[vdW-DF-C09] TaSnS3Se (#6): DOS near EF (about ±0.4 eV) = 0.314 states/eV per atom
[GGA-PBEsol] Heusler Ni2MnSn (Fm-3m), (110) surface, 6.3 Å film: specific surface energy = 1.51 J m⁻²